DFT results

BaLa2ZnS5 [I4/mcm], Y on Ba's site
functional: HSE06
trap level E_t − E_v (+/0): 2.32 eV
trap depth E_c − E_t (+/0): 0.02 eV

TeSe2 [R-3m], tellurium vacancy defect
functional: r²SCAN+rVV10 with HSE06 band edges
remark: further charges may be stable
trap level E_t − E_v (0/4−): 0.37 eV
trap depth E_c − E_t (0/4−): 0.04 eV